First-principles data

Formula	Symmetry	Method	Formation energy [eV/atom]
Sr2ScTaO6	I4/m	AM05	-3.3
Co1 Ru2	P-62m, no. 189	vdW-DF2	0.1